Calculated properties

| compound | space group | system | method | remark | result |
|---|---|---|---|---|---|
| β-ZrF4(100) with one added ZrF4 unit | - | reaction Zr(CF3COO)* + 3 F* → ZrF3(CF3COO)(g) at the added Zr atom (originally bonded to 6 F), 1.54 nm² cell | r²SCAN+rVV10 | not checked against measurements | desorption energy of the volatile etch product 2.73 eV |
| gas-phase ligand exchange Ru(acac)2(CO)2 + Al(CH3)3 → Ru(acac)(CH3)(CO)2 + Al(acac)(CH3)2 | - | acac: acetylacetonate | transition-state theory with Eckart tunneling on PBE0-D3(BJ)//ωB97X-D3(BJ) (ωB97X-V for some structures) | not checked against measurements | log10(k∞/cm³ molecule⁻¹ s⁻¹) at 100 °C -19.3; log10(k∞/cm³ molecule⁻¹ s⁻¹) at 200 °C -18.5; log10(k∞/cm³ molecule⁻¹ s⁻¹) at 300 °C -17.9; log10(k∞/cm³ molecule⁻¹ s⁻¹) at 400 °C -17.5 |
| RhSi | Pnma, #62 | He hopping between interstitial positions, kick-out path with He replacing lattice Si, fastest axis [010] | r²SCAN+rVV10 + harmonic transition-state theory on rescaled r²SCAN geometries and vibrations | not checked against measurements | log10 diffusivity (m²/s, T = 100 °C) -18.8; log10 diffusivity (m²/s, T = 400 °C) -13.1; log10 diffusivity (m²/s, T = 800 °C) -10.4; diffusion activation energy Q (from the slope of the Arrhenius plot at 400 °C) 0.96 eV; log10 D0 (D0 in m²/s, T = 400 °C) -5.9 |
| gaseous Nb(O)Et3 | - | name: triethyloxoniobium | binary-encounter-Bethe (BEB) theory on G0W0 levels//ωB97X-D3(BJ) | not checked against measurements | total electron-impact ionization cross section at 70 eV 25.4 Å²; total electron-impact ionization cross section at 100 eV 24.7 Å²; total electron-impact ionization cross section at 200 eV 19.5 Å²; total electron-impact ionization cross section at 500 eV 11.4 Å²; total electron-impact ionization cross section at 1000 eV 6.92 Å² |
| reaction Ru(acac)2(CO)2* → Ru(CH3C(O)CHC(CH2)O)(acac)(CO)2* + H* on Ru(10-15) precovered with 1.2 acac per nm² | - | 1.69 nm² cell, acac: acetylacetonate | RPBE//rev-vdW-DF2 | it binds differently on the clean surface | TS energy shift, covered minus clean surface, gas-referenced 1.28 eV |
| tungsten vacancy near the interface of amorphous Al₂O₃ on monolayer WSe₂ | - | 3.2 Å deep in single-layer WSe₂ (interface 2), Se-coordinated site, CN = 6 | TASK | one site in one model; one charge is only metastable; the same calculation in HSE06 missed its lab check | trap level Et(+1/0) measured from EV of the WSe₂ monolayer -0.54 eV |
| the gas-phase ion-pair formation e⁻ + Co(acac)(CO) → Co(acac)⁻ + CO⁺ + e⁻ | - | acac: acetylacetonato | B2GP-PLYP-D3(BJ)//ωB97X-D3(BJ) | not checked against measurements | thermodynamic threshold (T = 0 K) 16.09 eV |
| complex of hydrogen with silicon-site nitrogen close to where HfO₂ meets (001)-oriented Si | - | 1.8 Å inside the Si from interface 1, where its top (001) surface meets HfO₂ | HSE06 hybrid DFT | one site in one model; includes a wider rearrangement of the stack; its depth differs with its charge; not checked against measurements | passivation reaction energy ΔEr (products minus reactants, H₂ molecules as the atom reservoir, EF at mid-gap of Si) -1.21 eV |
| zinc blende GaN with Mg on 25% of the cation sites and Sn on 25% of the cation sites | - | stress-free, one quasi-random Ga24Mg12Sn12N48 cell | r²SCAN+rVV10 | not checked against measurements | energy difference from the wurtzite phase, E − E_wurtzite 19.0 meV per formula unit |
| amorphous oxide of Ga and Zn in the atomic ratio 2:1 | - | H atom (neighbours Ga at 1.54 Å (which has 3 O), Zn at 2.07 Å (4 O); nearest O at 2.17 and 2.71 Å) at an O vacancy holding one H (charge +1; as H on metal; the missing O was bonded to 2 Ga and 1 Zn; nearest metals Ga at 2.1 Å, Zn at 2.4 Å, Ga at 2.5 Å, Ga at 2.6 Å and Zn at 3.2 Å) | LAK on r²SCAN geometries | such values missed their lab check, which had only other elements; a learned potential made the glass | quadrupolar coupling C_Q(²H) 0.079 MHz; asymmetry parameter η of the electric field gradient tensor 0.22 |
| m-HfO₂ | - | N–Mg defect pair (N_O–Mg_Hf), charge 0, spin 1/2, on the O site with 3 Hf at a mean 2.08 Å, about C1 symmetry, nucleus: Mg with 6 O at 2.01 to 2.29 Å and 1 N at 2.37 Å, part of the defect, 2.37 Å from the atom with the most spin | r²SCAN on HSE06 geometries | - | magnesium-25 quadrupole coupling constant eQV_zz/h 5.48 MHz; net spin within the atom's Voronoi cell 0.011 electrons |
| amorphous In-Ga-Zn oxide (In:Ga:Zn = 5:1:3) | - | O atom (bonded to 4 In; 3.46 Å from the defect) at an O vacancy holding one H (charge -1; as H on metal; the missing O was bonded to 2 In, 1 Ga and 1 Zn; nearest metals Ga at 1.8 Å, In at 2.1 Å, In at 2.2 Å, Zn at 2.2 Å and In at 3.5 Å) | LAK on r²SCAN geometries | such values missed their lab check; a learned potential made the glass; it may ionize in a larger cell; metals trap two of the electrons, and in HSE06 such forms are almost never as stable as charge +1 | C_Q(¹⁷O) -2.08 MHz |